Computed values

We ran r2SCAN+rVV10 on anatase TiO2 ((101) film at +3% biaxial strain, space group C2/m) (remark: not checked against measurements) and found that its oxygen character of the valence-band-edge states is 0.97 and its titanium character of the conduction-band-edge states is 0.98.